Calculated properties

At the DFT-LDA level, Sc₃Zr₂Co₂ in C2/m, #12 shows a DOS within ~0.2 eV of EF of 1.088 states/eV per atom.
According to DFT-LDA, the (001) surface of Hf2CuGe2 in C2/m (8.6 Å film) has a DOS within ~0.2 eV of EF of 0.836 states/eV per atom.
At the TASK level, a (001) film of CoNi2Al2 (about 7 Å thick (on the ordered crystal's own axes)) shows a DOS within ~0.2 eV of EF of 0.617 states/eV per atom.
According to MS-B86bl, an Y₂ZrRh₃(101̄0) slab in P3̄m1, #164 (12.2 Å film) has a DOS within ~0.2 eV of EF of 0.584 states/eV per atom.
According to HSE06 hybrid DFT, the (001) surface of Ti5Co6Cu in Immm (12.1 Å film) has a DOS within ~0.2 eV of EF of 0.501 states/eV per atom.
According to HISS, a LaZnAl(010) slab in Pnma, #62 (9.3 Å film) has a DOS within ~0.2 eV of EF of 0.416 states/eV per atom.
At the DFT (PBEsol) level, K2N2F in C2/m shows a DOS within ~0.2 eV of EF of 0.452 states/eV per atom, a Voigt–Reuss–Hill shear modulus of 14.02 GPa, a Young's modulus (Voigt–Reuss–Hill average) of 35.76 GPa, a ν (Hill average) of 0.276, a longitudinal sound velocity vl (polycrystalline) of 4.434 km s⁻¹ and a vt (polycrystal) of 2.468 km s⁻¹.
According to WC, a FePt₂Zn(110) slab in P4/mmm, #123 (7.8 Å film) has a DOS within ~0.2 eV of EF of 0.725 states/eV per atom and a max. atomic spin moment ms of 3.006 μB.
According to r2SCAN meta-GGA, a Pd₃Au₂In₂Sn(112̄0) slab in R3m, #160 (11.1 Å film) (remark: doubtful: the cells may differ in a second way, such as a distortion that only some of them made, so their differences needn't come from the stated change) has a DOS within ~0.2 eV of EF of 0.339 states/eV per atom.
At the EV93 level, a (110)-oriented slab of Au₈Sb (about 13 Å thick, with Pd for the outermost Au) shows a DOS within ~0.2 eV of EF of 0.361 states/eV per atom.
At the DFT (PBEsol) level, a (0001)-oriented slab of Ta₂WCo₉ (about 12 Å thick ({111} on the underlying cubic axes), with Ir for the outermost Co) shows a DOS within ~0.2 eV of EF of 0.872 states/eV per atom.
According to HSE06 hybrid DFT, YTaN₂ in P6₃/mmc, #194 has a DOS within ~0.2 eV of EF of 0.015 states/eV per atom.
According to DFT (PBEsol), the (110) surface of RuIr2Co in P4/mmm (3.8 Å film) has a DOS within ~0.2 eV of EF of 1.762 states/eV per atom, a spin polarization around the Fermi energy of -18.68 % and a max. atomic spin moment ms of 1.371 μB.
At the DFT (PBEsol) level, the (110) surface of Sc8AgGa2 in C2/m (8.9 Å film) shows a DOS within ~0.2 eV of EF of 1.450 states/eV per atom.
According to HISS, an AuAgIn(110) slab in I4mm, #107 (6.7 Å film) (remark: doubtful) has a DOS within ~0.2 eV of EF of 0.334 states/eV per atom.
At the HISS level, the (10-10) surface of Y3CuAl3Si2 in P-62m (11.9 Å film) (remark: doubtful) shows a DOS within ~0.2 eV of EF of 0.384 states/eV per atom.